Simulation summary

compound & symmetry & system & method & remark & E_form [eV] \\
\hline
Zr5N5O2 & C2/m, no. 12 & neutral oxygen vacancy, vs. pure elements, 36 atoms/cell & HSE06 hybrid DFT & doubtful: it includes the strain energy of another functional's geometry & 6.08 \\
SrCuTeO6 & P312 & neutral O interstitial, 27-atom cell, from the pure elements & r2SCAN+D3(BJ) & - & 0.76 \\